Simulation summary

formula & case & theory & remark & result \\
\hline
hydroxylated monoclinic HfO$_{2}$($\bar{1}$11) surface (2.3 terminal OH/nm², 2.3 bridging OH/nm²) & Ta atom (in C16H40N4Ta; bonded to 4 N, and to O of the surface) of reacted Ta(NtBu)(NEt2)3 (turned into C16H40N4Ta (with H from the slab, on O)), areal coverage of 0.57 per square nanometer & r²SCAN+rVV10 & other products may be lower & smallest bond length d(Ta–N) 1.80 Å; longest Ta-N bond distance 2.26 Å; tantalum–oxygen bond distance to the surface 2.21 Å; vertical distance above the highest heavy atom of the adsorbate-free surface 2.5 Å \\
clean (100) facet of the cubic polymorph of TaN (distorted structure) & surface Ta atom (bonded to 5 N, and to 2 N of the adsorbate; 0.5 Å below the adsorbate-free surface's top heavy atom) beside intact adsorbed N2, areal coverage of 0.65 per square nanometer & r²SCAN+rVV10 & the thin slab distorts; the surface is metastable, as it has a lower form & smallest bond length d(Ta–N) 2.21 Å; longest Ta-N bond distance 2.38 Å; shortest surface–adsorbate Ta–N distance 2.17 Å; longest Ta–N(ads) bond length 2.29 Å \\